DFT results

| crystal | symmetry | case | functional | remark | result |
|---|---|---|---|---|---|
| MoPt2 | Immm | -1.5% uniaxial deformation along [100] | BEEF-vdW | without LO-TO splitting | top zone-centre optical mode 174 cm^-1 |
| Sn2GaO | R3m | - | r2SCAN meta-GGA | - | electronic DOS in a window of about ±0.2 eV centered on the Fermi energy 0.356 states/eV per atom; mean Fermi speed 8.802 10⁵ m/s |